K2NaUCl6 in Fm-3m by DFT-r2SCAN => E_form -2.17 eV atom⁻¹
SnLu4GeTe2 in No. 82 by LAK (remark: doubtful: it includes the strain energy of another functional's geometry) => E_form -0.53 eV atom⁻¹
Tl2SrBaI6 in No. 146 by DFT (LDA) => E_form -1.55 eV atom⁻¹
CuYSe2 in No. 156 by DFT-HSE06 => E_form -1.47 eV atom⁻¹
Cu8Ti in No. 139 by DFT-PBEsol => E_form 0.02 eV atom⁻¹
In5GaSe3S3 in Cm by r2SCAN+D3(BJ) => E_form -0.70 eV atom⁻¹
Ta2RuPt in I4/mmm by r2SCAN+D3(BJ)-ATM+SOC => E_form -0.51 eV atom⁻¹
Ga3Rh2Ru in No. 164 by rev-vdW-DF2 (remark: doubtful: it includes the strain energy of another functional's geometry) => E_form -0.52 eV atom⁻¹